Compound	Space group	System	Functional	Remark	Result
4H-SiC	#186	Cr-for-C substitution, 4H, C(k) site, charge state +1, 3 unpaired electrons, off-center Cr resembling an interstitial-vacancy pair, free-carrier scattering neglected, defect concentration 1×10²⁰ cm⁻³, directionally averaged	PBEsol (partly with r2SCAN force constants) + T-matrix and Boltzmann transport	the same calculation in r2SCAN missed its lab check on dopants that give free carriers; the defect's scattering is probably a little low; leaves out scattering by the defect's spin or reorientation; from a small supercell, whose images affect the defect strongly	lattice thermal conductivity at 300 K with defect scattering from force-constant changes only 149 W m⁻¹ K⁻¹
zinc-blende AlP	#216	Sn-for-Al substitution, 1×10²⁰ cm⁻³ of defects in the +1 charge state, neglecting phonon-carrier scattering	r2SCAN + T-matrix and Boltzmann transport	this method missed its lab check on dopants that give free carriers	κ_lat at 300 K with the defects modeled as pure mass disorder 46.8 W m⁻¹ K⁻¹